Computed values

Calculations on Co3CuIn2 [P-6m2, hexagonal] (at 12 GPa) with WC yield a computed electronic band gap of 0.00 eV.
Calculations on ordered Sn0.25Ge0.25Si0.5O2 [C2/m, monoclinic] with GW (G0W0@PBE) yield a computed electronic band gap of 4.77 eV.
Calculations on SnGe2SeTe2 [Cm] with PBEsol yield a computed electronic band gap of 0.20 eV.
Calculations on LaYAl2O6 [I-42m, tetragonal] with HSE06@PBE yield a computed electronic band gap of 5.42 eV.
With GLLB-SC, we obtain for ordered W0.5Mo0.5SeTe [Cm, monoclinic] (+2.4% uniaxial strain along [010]) a computed electronic band gap of 1.20 eV.
With rev-vdW-DF2, we obtain for ordered SnS0.125Se0.5Te0.375 [Pm, monoclinic] a computed electronic band gap of 0.49 eV.
With SCAN, we obtain for ordered In0.5Ga0.5Te [R-3m, rhombohedral] a computed electronic band gap of 0.00 eV.
Calculations on Ge2Si [P3m1] (+4.5% biaxial strain in the (0001) plane, other dimensions held) with PBEsol yield a computed electronic band gap of 0.00 eV.